DFT results

* monoclinic Al1 Ga1 N2 (010) surface in No. 8, 6.3 Å slab: HSE06@PBE electron affinity 3.17 eV
* HfZr3Se8 in P-3m1, sheet, 2 layers: HSE06@PBE electron affinity 4.81 eV
* SrZn2AsSb in P3m1, (11-20) surface, 4.3 Å film: r2SCAN meta-GGA electron affinity 2.67 eV
* pretulite (scandium(III) phosphate), (110) slab, 9.4 Å slab: r2SCAN meta-GGA electron affinity 3.61 eV
* monoclinic Ge2 S1 Se1 in No. 11, 2D slab, 3 layers thick: WC electron affinity 3.69 eV
* tetragonal Ba2 K5 Sb3 (100) surface in No. 139, 11.6 Å slab: HSEsol electron affinity 2.01 eV
* tetragonal Ga1 Na1 Te2 (101) surface in No. 140, 13.0 Å slab: HSE06@PBE electron affinity 3.93 eV
* rhombohedral gallium monosulfide in No. 166, 2D slab, 1-layer: PBE+D3(BJ) electron affinity 3.84 eV
* I-Cu2WS4 in I-42m, sheet, 3 layers: PBE+D3(BJ) electron affinity 4.19 eV
* orthorhombic In5 N2 P3 (100) surface in No. 44, 7.8 Å slab: DFT (PBE) electron affinity 4.33 eV
* tetragonal Pb2 S1 Se1 (100) surface in No. 129, 4.3 Å slab: DFT-LDA electron affinity 3.39 eV
* rhombohedral Cd1 Pb1 Te2 (112̄0) surface in No. 166, 8.7 Å slab: DFT (PBEsol) electron affinity 4.19 eV
* copper monoiodide-V, 2D slab, 2 layers thick: r²SCAN+D3(BJ) electron affinity 2.48 eV [observed: CuI (F-43m): electron affinity 3 eV]
* γ-gallium monoselenide, 2D slab, 2 layers thick: r²SCAN+D3(BJ) electron affinity 3.79 eV [observed: GaSe (phase not stated): electron affinity 3.35 eV]
* orthorhombic sodium bismuth disulfide (100) surface in No. 43, 10.2 Å slab: HSE06@PBE electron affinity 3.85 eV
* orthorhombic As4 Sr3 (010) surface in No. 43, 8.9 Å slab: HSE06@PBE electron affinity 2.39 eV
* tetragonal Pb1 Se5 Sn4 (110) surface in No. 139, 12.0 Å slab: r2SCAN meta-GGA electron affinity 3.41 eV
* Mg1 Se2 Zn1, film with its surfaces parallel to the (112̄0) planes, approximately 8 Å thick, {110} in cubic notation, with tellurium replacing the outermost selenium: PBE+D3 electron affinity 3.60 eV
* TlSe-type thallium indium sulfide (100) surface, 11.6 Å slab: HSE06@PBE electron affinity 4.72 eV
* monoclinic Ba1 S2 Sn1 (010) surface in No. 14, 6.0 Å slab: HSE06@PBE electron affinity 1.63 eV
* In2SSe, sheet: HSE06@PBE (remark: doubtful) electron affinity 4.52 eV
* alpha-dibismuth triselenide, 2D slab, 3 layers thick: r²SCAN+D3(BJ) electron affinity 5.04 eV
* BiSbSeTe2, neutral Te vacancy (site 3 of 4) in a sheet, 20-atom cell: r2SCAN meta-GGA (remark: doubtful) electron affinity 4.45 eV
* rhombohedral Ge3 Si1 (101̄1) surface in No. 166, 6.8 Å film with H-terminated surfaces: DFT-LDA electron affinity 3.68 eV
* InGaP2 in P3m1, (11-20) surface, 4.0 Å film: HSE06@PBE electron affinity 3.50 eV
* orthorhombic potassium trichlorocadmate (010) surface in No. 62, 6.1 Å slab: DFT (PBE) electron affinity 3.65 eV
* rhombohedral As1 Ga1 I1 Li1 (112̄0) surface in No. 160, 8.3 Å slab: r2SCAN meta-GGA electron affinity 3.64 eV
* hexagonal S2 Sc1 Tl1 (112̄0) surface in No. 194, 9.3 Å slab: DFT (PBEsol) electron affinity 3.11 eV
* tetragonal In1 N4 Sc2 Y1 (100) surface in No. 119, 6.9 Å slab: RPBE electron affinity 2.33 eV
* orthorhombic Ir1 Sb1 Te1 (100) surface in No. 29, 12.8 Å slab: HSE06@PBE electron affinity 4.52 eV
* O'3-NaNiO2 in C2/m, (100) surface, 5.0 Å film: r2SCAN meta-GGA (remark: doubtful: the cells may differ in a second way, such as a distortion that only some of them made, so their differences needn't come from the stated change) electron affinity 6.07 eV
* monoclinic zirconium(IV) oxide (001) surface, 10.4 Å slab: DFT (PBE) electron affinity 3.42 eV [observed: ZrO2 (phase not stated): electron affinity 2.5 eV]